Crystal & Space group & Method & Result \\
\hline
Au$_2$Hg$_2$InLa$_3$Pd & Amm2, #38 & r2SCAN & electrons per atom (filled shells, La 5d) 2.3; band centre from the Fermi level (filled shells, La 5d) -2.38 eV; electrons per atom (filled shells, La 4f) 0.2; band centre from the Fermi level (filled shells, La 4f) -1.85 eV; electrons per atom (filled shells, Pd 4d) 9.4; band centre from the Fermi level (filled shells, Pd 4d) -2.92 eV \\
calcium yttrium tin oxide (CaY$_2$SnO$_6$) & R3, #146 & r2SCAN & electrons per atom (filled shells, O 2p) 5.1; band centre from the valence band top (filled shells, O 2p) -1.33 eV \\
niobium tungsten selenide (Nb$_3$WSe$_8$) & Cm, #8 & r²SCAN+rVV10 & electrons per atom (filled shells, Nb 4d) 4.1; electrons per atom (filled shells, W 5d) 4.9; band centre from the Fermi level (filled shells, W 5d) -2.94 eV; electrons per atom (filled shells, Se 4p) 4.3; band centre from the Fermi level (filled shells, Se 4p) -3.11 eV \\
HfRhAl & Pnma & r2SCAN & electrons per atom (filled shells, Hf 5d) 2.9; band centre from the Fermi level (filled shells, Hf 5d) -2.54 eV; electrons per atom (filled shells, Rh 4d) 8.3; band centre from the Fermi level (filled shells, Rh 4d) -3.31 eV; electrons per atom (filled shells, Al 3p) 2.3; band centre from the Fermi level (filled shells, Al 3p) -3.12 eV \\
Ni2ZrTe3 & C2/m & r2SCAN & electrons per atom (filled shells, Te 5p) 4.4; band centre from the Fermi level (filled shells, Te 5p) -3.35 eV \\
Ni-Pt-Cu compound NiPt$_3$Cu$_2$ & P4/mmm, #123 & r2SCAN & electrons per atom (filled shells, Ni 3d) 8.7; band centre from the Fermi level (filled shells, Ni 3d) -2.30 eV; electrons per atom (filled shells, Pt 5d) 9.1; band centre from the Fermi level (filled shells, Pt 5d) -3.29 eV; electrons per atom (filled shells, Cu 3d) 9.7; band centre from the Fermi level (filled shells, Cu 3d) -2.42 eV \\
Ca-Ni-In compound Ca$_3$Ni$_2$In$_2$ & Pbcm, #57 & r2SCAN & electrons per atom (filled shells, Ni 3d) 9.0; band centre from the Fermi level (filled shells, Ni 3d) -1.35 eV; electrons per atom (filled shells, In 5s) 1.5; band centre from the Fermi level (filled shells, In 5s) -5.58 eV; electrons per atom (filled shells, In 5p) 3.1; band centre from the Fermi level (filled shells, In 5p) -1.73 eV \\
scandium telluride (Sc$_3$Te) & P2$_1$/m, #11 & r2SCAN & electrons per atom (filled shells, Sc 3d) 1.9; band centre from the Fermi level (filled shells, Sc 3d) -1.16 eV; electrons per atom (filled shells, Te 5s) 1.7; band centre from the Fermi level (filled shells, Te 5s) -12.63 eV; electrons per atom (filled shells, Te 5p) 4.6; band centre from the Fermi level (filled shells, Te 5p) -4.44 eV \\
Ba$_3$Hf$_2$O$_5$S$_2$ & I4/mmm, #139 & r2SCAN & electrons per atom (filled shells, Ba 5p) 5.9; band centre from the valence band top (filled shells, Ba 5p) -11.32 eV; electrons per atom (filled shells, Hf 5d) 1.9; band centre from the valence band top (filled shells, Hf 5d) -3.54 eV; electrons per atom (filled shells, O 2p) 5.1; band centre from the valence band top (filled shells, O 2p) -2.82 eV \\
Cl$_6$Cs$_3$I & Pbam, #55 & r²SCAN+rVV10 & electrons per atom (filled shells, Cs 5p) 6.0; band centre from the valence band top (filled shells, Cs 5p) -6.46 eV; electrons per atom (filled shells, I 5p) 4.0; electrons per atom (filled shells, Cl 3p) 5.6; band centre from the valence band top (filled shells, Cl 3p) -1.50 eV \\
Y-Pd-Cu-Al compound Y$_3$Pd$_2$CuAl$_3$ & P-62m, #189 & r2SCAN & electrons per atom (filled shells, Y 4d) 2.1; band centre from the Fermi level (filled shells, Y 4d) -2.35 eV; electrons per atom (filled shells, Pd 4d) 9.3; band centre from the Fermi level (filled shells, Pd 4d) -3.62 eV; electrons per atom (filled shells, Cu 3d) 9.7; band centre from the Fermi level (filled shells, Cu 3d) -3.63 eV \\
lanthanum zinc oxide (La$_2$ZnO$_2$) & I4/mmm, #139 & r2SCAN & electrons per atom (filled shells, O 2p) 4.7; band centre from the Fermi level (filled shells, O 2p) -5.00 eV \\